DFT results

Within DFT (r2SCAN), Zr5Fe3 (P4/mmm) is found to have an average QTAIM charge of Zr of 0.80 e and an average QTAIM charge of Fe of -1.33 e. Within DFT (r2SCAN), Re2P5 (P-1) is found to have an average QTAIM charge of Re of 0.57 e and an average QTAIM charge of P of -0.23 e.